Calculated properties

Formula & Space group & System & Functional & Remark & Formation energy [eV] \\
\hline
trigonal Bi$_4$Sb$_2$Se$_3$Te$_6$ & P3m1, No. 156 & neutral bismuth vacancy (site 2 of 4), 45-atom cell, from the pure elements & r2SCAN & doubtful: it includes the strain energy of another functional's geometry & 2.90 \\
WNi3 & I4/mmm & neutral Ni vacancy (site 1 of 2), 36-atom cell, W-rich & r²SCAN+rVV10 & - & 1.77 \\
Nb13Au3 & Amm2 & neutral Au-on-Nb antisite (site 2 of 7), 32-atom cell, Nb-rich & MS1 & doubtful: it includes the strain energy of another functional's geometry & 0.40 \\
monoclinic Ca$_4$IrCu & C2/c, No. 15 & neutral copper vacancy, 24-atom cell, from the pure elements & r²SCAN+SOC & - & 0.13 \\
monoclinic HfTa$_7$C$_8$ & P2/m, No. 10 & neutral antisite hafnium on the tantalum sublattice (site 5 of 5), 32-atom cell, from the pure elements & r2SCAN & - & -0.94 \\
Cs2PdSeTe & Imm2 & neutral Cs interstitial, 35-atom cell, from the pure elements & HSE06 & doubtful: it includes the strain energy of another functional's geometry & 1.65 \\
trigonal Ag$_2$IrF$_6$ & P$\bar{3}$1m, No. 162 & neutral oxygen interstitial, 27-atom cell, from the pure elements & r²SCAN+rVV10 & doubtful: it includes the strain energy of another functional's geometry & -0.41 \\
rhombohedral Ca$_4$Ag$_3$Ge & R$\bar{3}$m, No. 166 & neutral silver vacancy (next to 6 Ag and 8 Ca), 32-atom cell, from the pure elements & mBEEF & doubtful: it includes the strain energy of another functional's geometry & 0.80 \\